Simulation summary

With r²SCAN+rVV10, we obtain for the reaction SiH2(g) → SiH2* (addition to dangling bonds; the Si atom bridges the two sites) at the two atoms of the upper terrace's last dimer (bare Si and bare Si) on stepped silicon (001)-(2×1) surface, rebonded SB edge structure, all other surface sites capped by H (surface cell area 4.73 nm²) a d(Si–Si) in the product, shorter of two new bonds of 2.33 Å and a length after reaction of the longer of the two Si-Si bonds formed of 2.33 Å.